r2SCAN+rVV10 run on amorphous InGaZnO4 surface carrying 6.9 × 10¹⁴ OH/cm², band of the antisymmetric Zn-O stretch of O bonded to Al and two Zn (one mode per cell) at the reacting site after the step O-AlCl2* + H2O → O-AlCl(OH)* + HCl (earlier: AlCl3 monomer binds at O-H and loses Cl as HCl), in-plane cell area of 1.2 nm² (remark: one small patch, and a learned potential made the glass; noisy force constants; the product may have lower forms) finished: Cartesian spring constant between the bonded atoms along the internuclear axis = 7.5 eV/Å²